DFT results

hybrid DFT (HSE06) run on CdAl4Sb4Se (space group R3m) finished: density = 4.460 g cm⁻³, average distance from each atom to its closest neighbor = 2.622 Å, unit cell dimension a = 4.360 Å, lattice constant c = 53.35 Å, mean first-shell distance at the Se site = 2.412 Å
DFT (r2SCAN) run on NbCu2Al (space group P4/mmm) finished: density = 7.431 g cm⁻³, average distance from each atom to its closest neighbor = 2.579 Å, unit cell dimension a = 2.837 Å, lattice constant c = 6.857 Å, mean distance d_avg of the 12 nearest atoms from the Cu site = 2.708 Å
DFT (r2SCAN) run on Sr4PbTe5 (space group I4/mmm) finished: density = 5.328 g cm⁻³, average distance from each atom to its closest neighbor = 3.323 Å, unit cell dimension a = 4.720 Å, lattice constant c = 33.45 Å, mean distance d_avg of the 6 nearest atoms from the Te site = 3.340 Å
DFT (r2SCAN) run on ScAgHfS4 (space group Imma) finished: density = 4.995 g cm⁻³, average distance from each atom to its closest neighbor = 2.515 Å, unit cell dimension a = 7.517 Å, unit-cell edge length b = 7.589 Å, lattice constant c = 10.71 Å, mean distance d_avg of the 4 nearest atoms from the S site = 2.553 Å
DFT (r2SCAN) run on Co3PtGe4 (space group C2/m) finished: density = 9.951 g cm⁻³, average distance from each atom to its closest neighbor = 2.400 Å, unit cell dimension a = 11.75 Å, unit-cell edge length b = 3.783 Å, lattice constant c = 5.061 Å, β angle of the conventional unit cell = 100.6 degrees
DFT (PBEsol) run on La6FeBi2 (space group P-62m) finished: density = 8.068 g cm⁻³, average distance from each atom to its closest neighbor = 3.134 Å, unit cell dimension a = 8.634 Å, lattice constant c = 4.168 Å, mean first-shell distance at the La site = 3.458 Å
DFT (PBEsol) run on La2InTe (space group P2/m) finished: density = 6.521 g cm⁻³, average distance from each atom to its closest neighbor = 3.217 Å
DFT (r2SCAN) run on Ba2RuPdZn (space group Imm2) finished: density = 7.176 g cm⁻³, average distance from each atom to its closest neighbor = 2.849 Å, unit cell dimension a = 4.374 Å
DFT (PBEsol) run on BaGdO6I (space group P312) finished: density = 5.667 g cm⁻³, average distance from each atom to its closest neighbor = 2.031 Å, unit cell dimension a = 5.676 Å, lattice constant c = 5.435 Å, mean distance d_avg of the 6 nearest atoms from the Gd site = 2.288 Å
DFT (r2SCAN) run on HgPb2SnTe4 (space group P2/m) finished: density = 7.948 g cm⁻³, average distance from each atom to its closest neighbor = 3.152 Å, unit cell dimension a = 7.811 Å, unit-cell edge length b = 4.506 Å, lattice constant c = 7.859 Å, β angle of the conventional unit cell = 110.0 degrees
DFT (PBEsol) run on InAgSe2 (space group P-42_1m) finished: density = 6.871 g cm⁻³, average distance from each atom to its closest neighbor = 2.676 Å, unit cell dimension a = 6.760 Å, lattice constant c = 4.026 Å, mean distance d_avg of the 6 nearest atoms from the In site = 2.799 Å; vs lab value: InAgSe2 (chalcopyrite, I-42d): density 5.81 g/cm³ (X-ray)
DFT (r2SCAN) run on In3Al2NSb4 (space group C2) finished: density = 5.478 g cm⁻³, average distance from each atom to its closest neighbor = 2.386 Å, unit cell dimension a = 13.22 Å, unit-cell edge length b = 6.046 Å, lattice constant c = 9.477 Å, β angle of the conventional unit cell = 134.0 degrees
hybrid DFT (HSE06) run on Ba6Au3Sb2As (space group C2/c) finished: density = 7.024 g cm⁻³, average distance from each atom to its closest neighbor = 3.486 Å, unit cell dimension a = 10.01 Å, unit-cell edge length b = 17.36 Å, lattice constant c = 10.00 Å, β angle of the conventional unit cell = 109.4 degrees
DFT (r2SCAN) run on VRu2WN4 (space group P3m1) finished: density = 10.53 g cm⁻³, average distance from each atom to its closest neighbor = 2.066 Å, unit cell dimension a = 2.829 Å, lattice constant c = 11.21 Å, mean distance d_avg of the 6 nearest atoms from the W site = 2.141 Å
DFT (r2SCAN) run on Be2Mg5S4Se3 (space group R3m) finished: density = 2.771 g cm⁻³, average distance from each atom to its closest neighbor = 2.339 Å, unit cell dimension a = 3.920 Å, lattice constant c = 68.17 Å, mean distance d_avg of the 4 nearest atoms from the Be site = 2.289 Å
DFT (r2SCAN) run on Ba6AlSbAs (space group P-6) finished: density = 4.704 g cm⁻³, average distance from each atom to its closest neighbor = 3.478 Å, unit cell dimension a = 8.942 Å, lattice constant c = 5.340 Å, mean distance d_avg of the 9 nearest atoms from the As site = 3.590 Å
DFT (r2SCAN) run on Cs2CrClBr5 (space group I4mm) finished: density = 4.176 g cm⁻³, average distance from each atom to its closest neighbor = 2.715 Å, unit cell dimension a = 7.223 Å, lattice constant c = 11.47 Å, mean distance d_avg of the 6 nearest atoms from the Cr site = 2.473 Å
DFT (PBEsol) run on MnAu4In3 (space group I4/mmm) finished: density = 13.28 g cm⁻³, average distance from each atom to its closest neighbor = 2.843 Å, unit cell dimension a = 4.782 Å, lattice constant c = 12.99 Å, mean first-shell distance at the In site = 3.057 Å
DFT (r2SCAN) run on SnTiSe4 (space group P-42c) finished: density = 4.433 g cm⁻³, average distance from each atom to its closest neighbor = 2.428 Å, unit cell dimension a = 5.841 Å, lattice constant c = 10.59 Å, mean distance d_avg of the 4 nearest atoms from the Ti site = 2.403 Å
DFT (r2SCAN) run on VFe2 (space group I4/mmm) (remark: doubtful) finished: density = 7.339 g cm⁻³, average distance from each atom to its closest neighbor = 2.516 Å, unit cell dimension a = 2.940 Å, lattice constant c = 8.515 Å, mean distance d_avg of the 14 nearest atoms from the Fe site = 2.684 Å
DFT (r2SCAN) run on TaPt7 (space group Fm-3m) finished: density = 20.67 g cm⁻³, average distance from each atom to its closest neighbor = 2.800 Å, unit cell dimension a = 7.921 Å, mean distance d_avg of the 12 nearest atoms from the Pt site = 2.800 Å
DFT (PBEsol) run on ZrPt2In5 (space group I4/mmm) finished: density = 11.13 g cm⁻³, average distance from each atom to its closest neighbor = 2.835 Å, unit cell dimension a = 4.431 Å, lattice constant c = 16.05 Å, mean distance d_avg of the 12 nearest atoms from the Pt site = 2.933 Å
DFT (r2SCAN) run on V2Ir3Zn (space group P4/mmm) finished: density = 14.99 g cm⁻³, average distance from each atom to its closest neighbor = 2.609 Å, unit cell dimension a = 2.802 Å, lattice constant c = 10.50 Å, mean distance d_avg of the 12 nearest atoms from the Ir site = 2.696 Å
DFT (r2SCAN) run on CuRuAl12 (space group R-3) finished: density = 3.845 g cm⁻³, average distance from each atom to its closest neighbor = 2.716 Å, unit cell dimension a = 7.276 Å, lattice constant c = 13.80 Å, mean distance d_avg of the 12 nearest atoms from the Ru site = 2.725 Å